crystal & space group & system & functional & average DOS within approximately ±0.2 eV of the Fermi level [states/eV per atom] \\
\hline
CaAgZnAl$_2$ & Imm2 & on the lattice of SrAgZnAl2 & AM05 & 0.448 \\